Compound; Symmetry; Case; Functional; Result
monoclinic O6 Si2 Sn1; C2, #5; at p = 3 GPa; r2SCAN; "lattice constant a 8.950 Å; lattice constant b 4.690 Å; lattice constant c 5.572 Å; density 3.846 g/cm³; mean distance to the nearest neighbour 1.649 Å; shortest distance from Si to its first shell of neighbours 1.607 Å"
trigonal niobium zirconium titanium oxide (NbZrTiO6); P3m1, #156; -; PBE; "lattice constant a 3.557 Å; lattice constant c 8.541 Å; density 5.819 g/cm³; mean distance to the nearest neighbour 2.110 Å"
tetragonal zinc gallium aluminum selenide (ZnGaAlSe4); I-4, #82; -; r2SCAN; "lattice constant a 5.568 Å; lattice constant c 10.94 Å; density 4.683 g/cm³; mean distance to the nearest neighbour 2.415 Å; shortest distance from Al to its first shell of neighbours 2.404 Å; longest distance from Al to its first shell of neighbours 2.404 Å"
tetragonal cerium titanium gallium antimonide (CeTi2Ga2Sb); P4mm, #99; at p = 2 GPa; PBE; "lattice constant a 4.054 Å; lattice constant c 7.663 Å; density 6.554 g/cm³; mean distance to the nearest neighbour 2.765 Å"
TaNb3C2N2; C2/m; -; PBE; "lattice constant a 10.46 Å; lattice constant b 3.140 Å; lattice constant c 5.463 Å; density 9.641 g/cm³; mean distance to the nearest neighbour 2.199 Å; β of the conventional cell 100.8 °"
HoFe3B3; P63/mmc; -; PBE; "lattice constant a 3.438 Å; lattice constant c 16.39 Å"
monoclinic Ge1 Ni3 Pt1 Si3; Pm, #6; -; PBE; "lattice constant a 5.332 Å; lattice constant b 3.452 Å; lattice constant c 5.832 Å; density 8.169 g/cm³; mean distance to the nearest neighbour 2.345 Å; β of the conventional cell 90.13 °"
RhCo2Pt3; P4/mmm; -; PBE; "lattice constant a 2.714 Å; lattice constant c 11.38 Å; density 15.97 g/cm³; mean distance to the nearest neighbour 2.659 Å; shortest distance from Pt to its first shell of neighbours 2.642 Å; longest distance from Pt to its first shell of neighbours 2.782 Å"